Calculated properties

cyclo[C(CHCH2)CHCHCHCH]* on Rh(111) by rev-vdW-DF2 (remark: this method missed its lab check) -> formation energy w.r.t. CH4(g) + H2(g) 5.01 eV
F dopant at the O site of amorphous In-Zn-O with cation ratio In:Zn = 1:3, at an O site originally bonded to Zn at 1.98 Å, Zn at 2.03 Å, Zn at 2.04 Å, In at 2.06 Å, Fermi level at the conduction band minimum, against ½F2 and ½O2 by DFT-r2SCAN (remark: a learned potential made the glass; not checked against measurements; one site in one model) -> formation energy of the defect in the +1 charge state -1.71 eV